Task: estimate the r2SCAN+rVV10 result for one triplet O2 molecule in a-SiOₓ (x = 1.5, Si44O66 model) (at one cell's bottleneck, in a ring of 10 Si and 9 O atoms, centred 2.49 Å from the nearest atom of the undisturbed glass, closest contact O to O 2.65 Å, at the transition state) (remark: the glass is a bond-switching model; the search can miss sites where the gas takes an electron or reacts).
Answer: maximum guest harmonic frequency in the frozen-host approximation 1640 1/cm, 2nd highest harmonic frequency of the guest (host atoms fixed) 170 1/cm, 3rd highest harmonic eigenfrequency of the guest with the glass immobilised 170 1/cm, 4th highest harmonic frequency from the guest-only partial Hessian 160 1/cm and 5th highest harmonic frequency from the guest-only partial Hessian 100 1/cm

Q: What does r2SCAN+rVV10 give for one NH3 molecule in amorphous phase of GeS2 (TS geometry at one supercell's bottleneck, centred 2.59 Å from the nearest atom of the empty host, with a closest H–S contact of 2.41 Å) (remark: a learned potential made the glass; one of the path's saddles is unconfirmed, so the barrier may be too low; a lower path may be missing)?
A: The 7th highest harmonic frequency from the guest-only partial Hessian is 370 1/cm, the 8th highest harmonic frequency from the guest-only partial Hessian is 320 1/cm, the 9th highest harmonic frequency from the guest-only partial Hessian is 210 1/cm, the 10th highest harmonic frequency from the guest-only partial Hessian is 180 1/cm and the 11th highest harmonic frequency from the guest-only partial Hessian is 130 1/cm.

Q: What does r2SCAN+rVV10 give for one NH3 molecule in a-SiOₓ (x = 1.75, Si40O70 model) (at one cell's bottleneck, in a ring of 7 Si and 7 O atoms, centred 1.78 Å from the nearest atom of the undisturbed glass, closest contact N to Si 1.93 Å, at the transition state) (remark: the glass is a bond-switching model)?
A: The maximum guest harmonic frequency in the frozen-host approximation is 3530 1/cm, the 2nd highest harmonic frequency of the guest (host atoms fixed) is 3480 1/cm, the 3rd highest harmonic eigenfrequency of the guest with the glass immobilised is 3400 1/cm, the 4th highest harmonic frequency from the guest-only partial Hessian is 1630 1/cm, the 5th highest harmonic frequency from the guest-only partial Hessian is 1620 1/cm and the 6th highest harmonic frequency from the guest-only partial Hessian is 1320 1/cm.

Task: estimate the r2SCAN+rVV10 result for one Kr atom in amorphous phase of HfAl2O5 (static geometry at the minimum-energy site of one simulation cell, centre 2.09 Å from the closest atom of the guest-free glass, closest contact Kr···O = 2.62 Å) (remark: a learned potential made the glass; bonds of the glass change).
Answer: maximum guest harmonic frequency in the frozen-host approximation 200 1/cm, 2nd highest harmonic frequency of the guest (host atoms fixed) 170 1/cm and 3rd highest harmonic eigenfrequency of the guest with the glass immobilised 140 1/cm

Task: estimate the r2SCAN+rVV10 result for one He atom in B-doped silica glass with B/Si = 4/15 (simulated as Si30B8O72) (at one cell's bottleneck, in a ring of 8 Si, 2 B and 10 O atoms, centred 1.99 Å from the nearest atom of the undisturbed glass, closest contact He to O 2.23 Å, at the transition state) (remark: the glass is a bond-switching model).
Answer: maximum guest harmonic frequency in the frozen-host approximation 530 1/cm and 2nd highest harmonic frequency of the guest (host atoms fixed) 210 1/cm